Hf3Zn2CdGa6 (C2/m, No. 12)
functional: WC
remark: doubtful: it includes the strain energy of another functional's geometry
alloy formation enthalpy from the P4/mmm parent compounds HfZnGa2 and HfCdGa2: 8.275 meV/atom